HISS predicts that vanadium on a lattice site in C (No. 227) (total magnetic moment 0 μB for q = +1 and 1 μB for q = 0) has a mass-weighted lattice relaxation ΔQ between the +1 and 0 charge states of 3.93 amu^½ Å and a ΔR_max between charge states +1 and 0 of 0.52 Å.
r2SCAN on r2SCAN+rVV10 geometries gives a surface Ru atom (bonded to 9 Ru, and to N of the adsorbate; 0.1 Å above the adsorbate-free surface's top heavy atom; one of 3 alike) beside intact adsorbed Ta(NtBu)(NEt2)3 on bare Ru(0001) (coverage 0.63 per nm²) a ground-state q_Bader(Ru) of 0.14 e, a Ru Bader charge (core-hole state, incl. hole charge) of -0.15 e and a full span of initial-state Ru 3d5/2 XPS shifts within the set of like atoms (highest − lowest) of 0.07 eV.
LAK on r2SCAN geometries predicts that an O atom (bonded to 2 In and 1 Ga; 2.79 Å from the defect) at interstitial H (charge +1; as a hydroxyl; nearest metals Ga at 2.4 Å, Ga at 2.5 Å, Ga at 2.9 Å, Ga at 2.9 Å and In at 3.4 Å) in a-InGaZnO (In:Ga:Zn = 2:3:1) (remark: such values missed their lab check; a learned potential made the glass) has a ¹⁷O NMR quadrupolar coupling parameter C_Q of 4.19 MHz.
r2SCAN on HSE06 geometries predicts that As on Ge's site next to interstitial H in rutile GeO2 (P42/mnm) (charge +1, spin 1/2, about C1 symmetry, nucleus: H with 1 O at 0.99 Å, part of the defect, 2.52 Å from the atom with the most spin) (remark: this charge is never the stable one) has an isotropic ¹H HFCC a_iso of -7.61 MHz, an electron–nuclear dipolar coupling A_dip of ¹H (A∥ = A_iso + 2A_dip) of 5.15 MHz and a site spin magnetisation (Voronoi-cell integration) of 0.002 electrons.
r2SCAN gives an O vacancy with added 2 H near the interface of SiO2 on the polar faces of 4H-SiC (3.1 Å deep in amorphous SiO2 measured from interface 1, SiO2 on the (0001) Si face of 4H-SiC) (remark: one site in one model; not checked against measurements) a binding energy (positive if bound) relative to 2 separate atoms of interstitial H 4.1 Å into the amorphous SiO2 (Fermi level at the VBM of 4H-SiC) of 1.55 eV.
PBEsol ΔSCF on HSE06 geometries predicts that an O atom (bonded to 4 Hf at 2.06 to 2.26 Å; 2.6 Å from the defect's centre; 2.4 Å into the monoclinic HfO2 from the interface) at an O vacancy (charge -2; 3.5 Å into the monoclinic HfO2 from the interface) in a stack of monoclinic HfO2(001) on amorphous SiO2 (remark: atoms' shifts narrowly missed their lab check; one small model of the interface) has an O 1s core-electron binding energy (CEBE) minus its mean inside the monoclinic HfO2 without the defect of 0.21 eV, an initial-state contribution to the O 1s core-level shift relative to the average line inside defect-free monoclinic HfO2 of 0.25 eV and a final-state (screening) contribution to the O 1s binding-energy shift with respect to the mean peak position inside the monoclinic HfO2 without the defect of -0.04 eV.
optB88-vdW//rev-vdW-DF2 predicts that Mo(PF3)6 + 8/3 SiH3Cl → MoSi2 + 2/3 SiCl4 + 6 PF3 + 4 H2, with MoSi2 solid and all other species gaseous (remark: this method missed its lab check, putting depositions too far uphill) has a reaction energy without zero-point or thermal corrections of 1.71 eV, a ΔG_rxn (200 °C, each gas at 1 bar) of -3.59 eV, a ΔG_rxn (300 °C, each gas at 1 bar) of -4.57 eV and a ΔG_rxn (400 °C, each gas at 1 bar) of -5.55 eV.
HSE06 predicts that a V_O defect in the vicinity of the interface between a-Al2O3 and the (11-20) surface of ZnO (d = 5.6 Å from interface 2 into ZnO, NN: 4 Zn) (remark: one site in one model; a metastable level; this method missed its lab check) has a +1/0 trap level above the valence band edge of amorphous Al2O3 of 1.94 eV and an E_CBM(a-Al2O3) − ε(+1/0) of 3.50 eV.
r2SCAN ΔSCF gives a Zn atom (neighbours O at 1.93, 1.97 and 2.01 Å; H at 1.65 Å; nearest metal Zn at 2.77 Å; 1.65 Å from the defect) at interstitial H (charge -1; as H on metal; nearest metals Zn at 1.6 Å, Ga at 1.7 Å, Ga at 3.5 Å, In at 3.5 Å and In at 3.6 Å) in a-InGaZnO (In:Ga:Zn = 1:1:2) (remark: not checked against measurements; a learned potential made the glass; usually not the lowest form at this charge; without the cell's charged background, about 0.2 eV higher per unit of positive charge) a Zn 2p BE shift vs. mean Zn BE of the defect-free film of -0.15 eV.
r2SCAN+rVV10//rev-vdW-DF2 predicts that CH3CH2I* dissociating to CH3CHI* + H* on Ir(111) at 2.5 Me-amd/nm² (1.61 nm² cell, Me-amd: N,N'-dimethylacetamidinate) (remark: the same calculation in rev-vdW-DF2 missed its lab check on clean surfaces' barriers; the clean surface's cell may differ in width) has a transition-state destabilization relative to the clean surface, both energies referenced to the gas (positive = less stable) of 0.66 eV.
r2SCAN+rVV10 predicts that zinc blende Al0.67Sc0.33N with Zn on 8.33% of the cation sites and Ti on 8.33% of the cation sites (stress-free, one quasi-random Al24Sc16Ti4Zn4N48 cell) has a volume per cation of 23.80 Å3.
rev-vdW-DF2 predicts that the reaction Cu(hfac)(cod)(g) + 7/6 [AlH(CH3)2]3(g) → CuAl2(s) + Al(hfac)(CH3)2(g) + 1/2 Al(CH3)3(g) + cod(g) + 7/2 CH4(g) (cod: 1,5-cyclooctadiene, hfac: hexafluoroacetylacetonate) (remark: this method missed its lab check, putting depositions too far uphill) has a reaction energy without zero-point or thermal corrections of -3.33 eV, a ΔG_rxn (200 °C, each gas at 1 bar) of -5.39 eV, a ΔG_rxn (300 °C, each gas at 1 bar) of -5.84 eV and a ΔG_rxn (400 °C, each gas at 1 bar) of -6.28 eV.